DFT results

AlN in P6_3mc, ordered substitutional alloy with Y occupying 1/2 of the Al sites, WZ, AlYN2 cell, P3m1, net charge 0, full Y (0001) planes, pure shear on the (10-10)[-12-10] slip system, other σ_ij relaxed by DFT (PBEsol) -> shear stress (true) at 17.5% applied shear strain 5.14 GPa, shear stress (true) at 21% applied shear strain 4.65 GPa